Relaxed structures from a DFT study of one impact of a neutral 35 eV Ar atom on GaN(0001), with three Cl for every four top Ga atoms; incident along the normal, on a line that passes 1.42 Å from Cl 1.8 Å above the top and 0.16 Å from Ga 0.1 Å below the top

They can include metastable forms, forms that only their symmetry keeps from distorting, and reference structures, such as a clean host or a free molecule. Many lattices were held, and may come from another functional. Learned potentials proposed many of the starting structures, and made any amorphous part.

A slab after an impact (8 Cl, 72 Ga, 9 H and 72 N atoms), relaxed in r2SCAN with the first 33 atoms held:
161
Lattice="-5.5028 9.5311 0 -11.0056 0 0 0 0 30.7" pbc="T T F"
H -9.177 0.01 2
H -11.912 1.589 2
H -9.177 3.168 2
H -3.674 3.187 2
H -6.409 4.766 2
H -3.674 6.345 2
H -9.177 6.364 2
H -11.912 7.943 2
H -9.177 9.522 2
N -3.667 0.003 3.02
N -6.42 1.589 2.954
N -0.921 1.589 3.02
N -9.17 3.18 3.02
N -3.667 3.174 3.02
N -11.923 4.766 2.954
N -6.423 4.766 3.02
N -14.672 6.357 3.02
N -9.17 6.351 3.02
N -11.926 7.943 3.02
N -6.42 7.943 2.954
N -14.672 9.528 3.02
Ga -7.298 0.068 3.603
Ga -10.088 1.589 3.639
Ga -4.665 1.589 3.603
Ga -7.298 3.109 3.603
Ga -12.8 3.245 3.603
Ga -10.167 4.766 3.603
Ga -4.586 4.766 3.639
Ga -12.8 6.286 3.603
Ga -7.298 6.422 3.603
Ga -10.088 7.943 3.639
Ga -4.665 7.943 3.603
Ga -7.298 9.463 3.603
N -1.839 0.007 5.569
N -10.088 1.587 5.566
N -4.579 1.587 5.568
N -7.342 3.183 5.567
N -1.839 3.169 5.569
N -10.081 4.763 5.568
N -4.586 4.763 5.568
N -7.341 6.345 5.568
N -12.845 6.361 5.569
N -15.583 7.942 5.568
N -10.089 7.941 5.568
N -12.844 9.523 5.567
Ga -3.665 0.006 6.225
Ga -6.422 1.587 6.201
Ga -0.923 1.588 6.224
Ga -9.167 3.182 6.229
Ga -3.665 3.167 6.226
Ga -11.923 4.765 6.196
Ga -6.429 4.763 6.224
Ga -9.167 6.345 6.225
Ga -14.671 6.36 6.225
Ga -11.932 7.943 6.225
Ga -6.42 7.941 6.196
Ga -14.67 9.523 6.228
N -9.172 0.002 8.181
N -3.671 0 8.182
N -11.919 1.588 8.182
N -6.423 1.588 8.17
N -9.172 3.175 8.182
N -3.671 3.175 8.182
N -11.921 4.765 8.169
N -6.421 4.761 8.182
N -9.173 6.353 8.181
N -3.671 6.353 8.181
N -11.925 7.946 8.183
N -6.419 7.942 8.169
Ga -7.34 0.005 8.831
Ga -10.085 1.588 8.833
Ga -4.595 1.587 8.824
Ga -12.839 3.178 8.817
Ga -7.339 3.171 8.831
Ga -10.089 4.761 8.823
Ga -4.587 4.764 8.822
Ga -12.839 6.352 8.817
Ga -7.336 6.355 8.818
Ga -15.592 7.946 8.823
Ga -10.09 7.941 8.822
Ga -7.336 9.529 8.818
N -7.344 0.011 10.8
N -1.833 0 10.778
N -10.074 1.589 10.801
N -4.601 1.587 10.786
N -7.342 3.164 10.8
N -1.832 3.174 10.777
N -10.081 4.753 10.785
N -4.587 4.764 10.781
N -12.839 6.356 10.778
N -7.335 6.351 10.778
N -10.09 7.941 10.781
N -15.583 7.955 10.786
Ga -3.67 0.004 11.402
Ga -11.909 1.587 11.41
Ga -3.67 3.17 11.402
Ga -11.917 4.765 11.402
Ga -6.425 4.753 11.414
Ga -9.174 6.348 11.404
Ga -3.671 6.358 11.402
Ga -6.413 7.941 11.403
Ga -11.929 7.953 11.412
Ga -9.169 0.003 11.475
Ga -6.424 1.587 11.475
Ga -9.167 3.174 11.474
N -3.668 0.012 13.368
N -11.891 1.589 13.369
N -3.67 3.164 13.369
N -6.431 4.741 13.374
N -11.909 4.771 13.368
N -9.18 6.346 13.373
N -3.676 6.362 13.372
N -6.407 7.937 13.371
N -11.934 7.967 13.373
N -9.167 0.002 13.46
N -6.419 1.588 13.459
N -9.166 3.176 13.458
Ga -1.824 0.005 13.961
Ga -12.831 3.173 13.958
Ga -4.592 4.761 13.965
Ga -7.336 6.343 13.967
Ga -12.838 6.363 13.964
Ga -10.094 7.949 13.964
Ga -7.334 0.002 14.12
Ga -10.083 1.59 14.118
Ga -4.577 1.588 14.057
Ga -7.333 3.176 14.12
Ga -10.091 4.769 14.057
Ga -4.588 7.939 14.058
N -1.8 0.007 15.917
N -12.803 3.172 15.916
N -4.605 4.737 15.927
N -7.352 6.32 15.928
N -12.858 6.383 15.925
N -10.102 7.971 15.925
N -7.332 0.003 16.104
N -10.074 1.586 16.103
N -4.529 1.589 16.094
N -7.33 3.165 16.106
N -10.114 4.8 16.101
N -4.615 7.903 16.103
Ga -0.923 1.589 16.629
Ga -3.607 3.222 16.558
Ga -11.993 4.79 16.566
Ga -6.414 4.774 16.647
Ga -3.665 6.285 16.56
Ga -9.166 6.42 16.562
Ga -11.914 7.929 16.635
Ga -6.494 7.916 16.564
Ga -9.11 9.489 16.562
Ga -6.39 1.585 16.775
Ga -9.173 3.189 16.777
Ga -14.677 9.509 16.776
Cl -2.736 4.741 18.392
Cl -8.221 7.961 18.391
Cl -1.499 1.593 18.745
Cl -6.061 5.344 18.737
Cl -11.534 7.296 18.709
Cl -6.004 1.554 18.907
Cl -9.29 3.494 18.922
Cl -14.776 9.196 18.92

A slab after an impact (8 Cl, 72 Ga, 9 H and 72 N atoms), relaxed in PBEsol with the first 33 atoms held:
161
Lattice="-5.5028 9.5311 0 -11.0056 0 0 0 0 30.7" pbc="T T F"
H -9.177 0.01 2
H -11.912 1.589 2
H -9.177 3.168 2
H -3.674 3.187 2
H -6.409 4.766 2
H -3.674 6.345 2
H -9.177 6.364 2
H -11.912 7.943 2
H -9.177 9.522 2
N -3.667 0.003 3.02
N -6.42 1.589 2.954
N -0.921 1.589 3.02
N -9.17 3.18 3.02
N -3.667 3.174 3.02
N -11.923 4.766 2.954
N -6.423 4.766 3.02
N -14.672 6.357 3.02
N -9.17 6.351 3.02
N -11.926 7.943 3.02
N -6.42 7.943 2.954
N -14.672 9.528 3.02
Ga -7.298 0.068 3.603
Ga -10.088 1.589 3.639
Ga -4.665 1.589 3.603
Ga -7.298 3.109 3.603
Ga -12.8 3.245 3.603
Ga -10.167 4.766 3.603
Ga -4.586 4.766 3.639
Ga -12.8 6.286 3.603
Ga -7.298 6.422 3.603
Ga -10.088 7.943 3.639
Ga -4.665 7.943 3.603
Ga -7.298 9.463 3.603
N -1.839 0.006 5.565
N -10.089 1.589 5.563
N -4.58 1.59 5.565
N -7.341 3.184 5.564
N -1.839 3.171 5.566
N -10.081 4.766 5.565
N -4.587 4.766 5.563
N -7.341 6.348 5.565
N -12.844 6.361 5.565
N -15.585 7.943 5.565
N -10.09 7.943 5.564
N -12.844 9.526 5.564
Ga -3.665 0.009 6.212
Ga -6.421 1.589 6.196
Ga -0.926 1.588 6.213
Ga -9.167 3.185 6.213
Ga -3.666 3.171 6.215
Ga -11.922 4.766 6.195
Ga -6.429 4.766 6.213
Ga -9.166 6.347 6.214
Ga -14.671 6.362 6.213
Ga -11.934 7.943 6.213
Ga -6.421 7.942 6.195
Ga -14.67 9.524 6.214
N -9.173 0.002 8.167
N -3.673 0.002 8.165
N -6.424 1.591 8.16
N -0.916 1.586 8.165
N -9.172 3.176 8.166
N -3.674 3.181 8.168
N -11.922 4.765 8.159
N -6.419 4.767 8.165
N -9.17 6.356 8.167
N -3.672 6.353 8.165
N -11.926 7.943 8.167
N -6.42 7.942 8.158
Ga -7.338 0.005 8.804
Ga -10.089 1.589 8.807
Ga -4.593 1.591 8.802
Ga -7.336 3.179 8.803
Ga -1.835 3.177 8.795
Ga -10.089 4.765 8.802
Ga -4.59 4.77 8.811
Ga -12.842 6.35 8.799
Ga -7.333 6.356 8.805
Ga -10.092 7.943 8.8
Ga -4.589 7.944 8.801
Ga -7.339 9.527 8.799
N -7.339 0.005 10.768
N -10.088 1.59 10.768
N -4.596 1.596 10.764
N -7.335 3.184 10.763
N -1.835 3.173 10.752
N -10.084 4.762 10.764
N -4.592 4.774 10.773
N -12.845 6.347 10.76
N -7.329 6.355 10.768
N -10.096 7.943 10.756
N -4.588 7.946 10.761
N -7.345 9.525 10.759
Ga -3.681 0.003 11.387
Ga -6.43 1.599 11.405
Ga -0.922 1.581 11.386
Ga -9.161 3.175 11.403
Ga -3.669 3.184 11.386
Ga -11.921 4.757 11.385
Ga -6.423 4.766 11.421
Ga -14.677 6.362 11.404
Ga -9.167 6.36 11.381
Ga -11.931 7.937 11.387
Ga -6.417 7.946 11.405
Ga -14.678 9.529 11.401
N -3.701 0.004 13.349
N -0.927 1.565 13.348
N -3.668 3.193 13.343
N -11.91 4.741 13.346
N -9.161 6.368 13.337
N -11.941 7.926 13.348
N -9.171 0 13.367
N -6.442 1.607 13.377
N -9.149 3.17 13.374
N -6.42 4.77 13.402
N -14.673 6.372 13.372
N -6.41 7.955 13.374
Ga -10.098 1.588 13.974
Ga -4.601 1.616 13.965
Ga -1.835 3.15 13.969
Ga -10.062 4.772 13.951
Ga -4.569 4.782 14.002
Ga -12.832 6.319 13.978
Ga -7.337 6.379 14.002
Ga -10.113 7.933 13.969
Ga -15.585 7.957 14.03
Ga -12.838 9.525 13.977
Ga -7.376 9.523 13.984
Ga -7.334 3.192 14.067
N -10.113 1.585 15.938
N -4.62 1.65 15.917
N -1.827 3.109 15.942
N -10.026 4.778 15.898
N -10.153 7.919 15.94
N -12.831 9.507 15.942
N -4.539 4.802 15.967
N -12.805 6.252 15.954
N -7.335 6.417 15.964
N -15.567 7.986 16.039
N -7.449 9.509 15.96
N -7.322 3.219 16.153
Ga -3.803 0.013 16.517
Ga -11.848 4.657 16.5
Ga -9.135 0.064 16.613
Ga -6.424 1.541 16.638
Ga -0.927 1.512 16.576
Ga -9.226 3.164 16.626
Ga -3.657 3.191 16.578
Ga -6.365 4.87 16.605
Ga -14.636 6.386 16.645
Ga -9.171 6.374 16.575
Ga -11.983 7.896 16.573
Ga -6.412 7.992 16.646
Cl -10.995 3.572 18.432
Cl -0.568 0.011 18.508
Cl -5.118 0.176 18.455
Cl -8.35 1.346 18.488
Cl -5.768 5.932 18.544
Cl -13.482 7.437 18.504
Cl -3.508 3.241 18.756
Cl -9.211 6.496 18.753

A slab after an impact (9 Cl, 72 Ga, 9 H and 72 N atoms), relaxed in RPBE with the first 33 atoms held:
162
Lattice="-5.5028 9.5311 0 -11.0056 0 0 0 0 30.7" pbc="T T F"
H -9.177 0.01 2
H -11.912 1.589 2
H -9.177 3.168 2
H -3.674 3.187 2
H -6.409 4.766 2
H -3.674 6.345 2
H -9.177 6.364 2
H -11.912 7.943 2
H -9.177 9.522 2
N -3.667 0.003 3.02
N -6.42 1.589 2.954
N -0.921 1.589 3.02
N -9.17 3.18 3.02
N -3.667 3.174 3.02
N -11.923 4.766 2.954
N -6.423 4.766 3.02
N -14.672 6.357 3.02
N -9.17 6.351 3.02
N -11.926 7.943 3.02
N -6.42 7.943 2.954
N -14.672 9.528 3.02
Ga -7.298 0.068 3.603
Ga -10.088 1.589 3.639
Ga -4.665 1.589 3.603
Ga -7.298 3.109 3.603
Ga -12.8 3.245 3.603
Ga -10.167 4.766 3.603
Ga -4.586 4.766 3.639
Ga -12.8 6.286 3.603
Ga -7.298 6.422 3.603
Ga -10.088 7.943 3.639
Ga -4.665 7.943 3.603
Ga -7.298 9.463 3.603
N -1.837 0.007 5.603
N -10.087 1.589 5.598
N -4.578 1.589 5.602
N -7.339 3.184 5.602
N -1.838 3.172 5.602
N -10.081 4.766 5.602
N -4.585 4.766 5.597
N -7.34 6.349 5.603
N -12.842 6.361 5.603
N -15.584 7.942 5.602
N -10.088 7.943 5.597
N -12.842 9.525 5.603
Ga -3.664 0.007 6.29
Ga -6.419 1.589 6.273
Ga -0.926 1.59 6.289
Ga -9.164 3.186 6.289
Ga -3.664 3.17 6.29
Ga -11.922 4.766 6.273
Ga -6.427 4.767 6.29
Ga -9.166 6.348 6.29
Ga -14.668 6.361 6.29
Ga -11.93 7.943 6.291
Ga -6.419 7.943 6.273
Ga -14.669 9.523 6.29
N -11.922 1.592 8.274
N -6.419 1.589 8.266
N -9.167 3.178 8.273
N -3.671 3.18 8.274
N -11.921 4.768 8.266
N -6.415 4.769 8.273
N -14.671 6.352 8.273
N -9.171 6.358 8.274
N -11.919 7.944 8.274
N -6.418 7.943 8.266
N -14.674 9.53 8.273
N -9.171 9.529 8.273
Ga -10.086 1.59 8.948
Ga -4.587 1.588 8.949
Ga -12.841 3.184 8.95
Ga -10.089 4.767 8.948
Ga -7.334 9.53 8.948
Ga -7.334 0.003 8.95
Ga -7.329 3.179 8.951
Ga -4.584 4.768 8.96
Ga -12.836 6.355 8.952
Ga -7.336 6.357 8.951
Ga -10.087 7.944 8.961
Ga -4.587 7.938 8.951
N -7.339 0.001 10.937
N -1.829 0.003 10.934
N -10.084 1.589 10.929
N -4.586 1.586 10.934
N -7.321 3.184 10.938
N -1.845 3.188 10.936
N -10.085 4.765 10.934
N -4.582 4.769 10.945
N -12.835 6.357 10.939
N -7.339 6.358 10.937
N -10.088 7.944 10.948
N -4.585 7.93 10.938
Ga -3.663 0.004 11.619
Ga -11.922 1.602 11.597
Ga -6.417 1.587 11.619
Ga -9.157 3.177 11.601
Ga -3.681 3.175 11.625
Ga -11.918 4.771 11.617
Ga -6.414 4.781 11.629
Ga -14.662 6.348 11.633
Ga -9.17 6.352 11.622
Ga -11.924 7.946 11.625
Ga -6.42 7.943 11.619
Ga -14.68 9.522 11.606
N -3.654 0 13.606
N -11.922 1.62 13.577
N -6.421 1.578 13.605
N -9.135 3.168 13.579
N -3.702 3.165 13.612
N -11.911 4.771 13.603
N -6.409 4.805 13.619
N -14.644 6.336 13.626
N -9.177 6.345 13.61
N -6.427 7.948 13.606
N -11.925 7.955 13.615
N -14.699 9.511 13.586
Ga -10.082 1.593 14.238
Ga -7.373 0.003 14.274
Ga -1.81 0.032 14.265
Ga -4.597 1.563 14.312
Ga -7.297 3.194 14.27
Ga -1.863 3.201 14.26
Ga -10.07 4.733 14.272
Ga -4.58 4.767 14.326
Ga -12.806 6.355 14.32
Ga -7.353 6.379 14.316
Ga -10.083 7.944 14.277
Ga -4.593 7.907 14.284
N -10.079 1.594 16.209
N -7.243 3.206 16.24
N -1.904 3.237 16.225
N -10.079 7.945 16.247
N -1.784 0.102 16.251
N -4.618 1.519 16.328
N -10.032 4.679 16.262
N -4.58 4.769 16.322
N -12.755 6.357 16.346
N -7.382 6.416 16.33
N -4.611 7.856 16.264
N -12.943 9.524 16.263
Ga -11.893 1.711 16.884
Ga -9.074 3.104 16.914
Ga -14.785 9.497 16.92
Ga -6.478 1.538 16.984
Ga -3.716 3.148 16.991
Ga -11.848 4.722 16.984
Ga -6.414 4.825 16.999
Ga -14.621 6.327 17.015
Ga -9.23 6.337 16.969
Ga -11.895 8.004 16.961
Ga -6.445 8.021 16.988
Ga -9.126 9.489 16.962
Cl -8.196 2.294 18.898
Cl -11.575 2.96 18.853
Cl -8.148 8.655 18.909
Cl -15.868 9.233 18.924
Cl -11.563 9.227 18.911
Cl -10.316 6.035 18.961
Cl -3.95 2.764 19.156
Cl -6.55 5.276 19.162
Cl -14.133 6.275 19.171
